Crystal  Space group  Method  Remark  Highest zone-center phonon frequency [cm⁻¹]
tetragonal Zn3In  I4/mmm, no. 139  r2SCAN meta-GGA  without LO-TO splitting  159